Simulation summary

## unsupported 6-cation-layer (001) slab cleaved from ferroelectric o-ZrO2 (Pca21), polar axis c, 1×2 cell, with 2 × (OH⁻ added on the positive face and H⁺ added on the negative face), doped with 1 N for O and 1 F for O per 53 Å² cell, dopants in the outermost cation layer at the polarization's positive face
r²SCAN+rVV10 results
remark: not checked against measurements; includes a lasting rearrangement of the host
mean number of cations bound to NH2: 2
mean bond length of NH2: 2.29 Å
mean Bader charge of NH2: -0.61 e
average cation coordination of F: 2
average bond length around fluorine: 2.200 Å
average Bader charge on the fluorine atoms: -0.78 e